Crystal  Space group  Case  Method  Result
alpha-Al2O3  No. 167  substitutional C impurity at the Al site, charge 0, spin 1/2, about C3 symmetry, nucleus: Al with 6 O at 1.83 to 2.12 Å, 3.17 Å from the atom with the most spin, mean of 3 alike  HSE  quadrupole coupling constant C_Q(²⁷Al) 4.93 MHz; EFG asymmetry parameter η 0.45; Voronoi atomic spin population ρ 0.006 electrons; s-projected spin magnetization within the atom's PAW sphere 0.002 electrons; PAW-sphere p spin population of the atom 0.002 electrons; d-orbital spin population in the atom's PAW sphere 0.001 electrons
AlN  -  interstitial Al, charge 0, spin 1/2, about Cs symmetry, nucleus: Al with 3 N at 1.85 to 2.00 Å and 6 Al at 2.30 to 2.57 Å, part of the defect, 2.3 Å from the atom with the most spin  PBEsol on HSE06 geometries  quadrupole coupling constant C_Q(²⁷Al) -22.1 MHz; Voronoi atomic spin population ρ 0.154 electrons